B3LYP-D4/C-PCM with 12 explicit outer waters gives [NbO2(OH)3]2- in aqueous media (five-coordinate TBP, S = 0) a mean Nb–oxo bond distance of 1.815 Å, a mean Nb–O(hydroxo) distance of 2.051 Å, an average number of hydrogen bonds donated to outer-sphere water molecules of 1.5 and an average number of HBs accepted from the outer solvating waters of 9.5.